First-principles data

SiO2 on Si(001) (model 3), Si atom (bonded to 1 H at 1.48 Å and 3 Si at 2.34 to 2.35 Å; bonded to the added H; 5.0 Å into the Si from the interface) at a Si vacancy with added 4 H (charge 0; 3.4 Å into the Si from the interface) in a stack by r²SCAN ΔSCF on HSE06 geometries (remark: atoms' shifts narrowly missed their lab check; one small model of the interface; the frozen core made Si's shifts 12% too large in test molecules) => Si 2p core-level shift relative to the same atom in the defect-free structure -0.10 eV
SiO2 on the polar faces of 4H-SiC, Si atom (bonded to 1 H at 1.44 Å and 3 O at 1.61 to 1.64 Å; bonded to the added H; 2.6 Å into the amorphous SiO2 from the interface at the Si face (0001) of 4H-SiC) at an O vacancy with added 2 H (charge 0; 1.0 Å into the amorphous SiO2 from the interface at the Si face (0001) of 4H-SiC) in a stack by r²SCAN ΔSCF on HSE06 geometries (remark: atoms' shifts narrowly missed their lab check; one small model of the interface; the frozen core made Si's shifts 12% too large in test molecules; includes this model's interface dipole) => Si 2p XPS peak shift toward higher binding energy relative to the mean line inside defect-free 4H-SiC 1.53 eV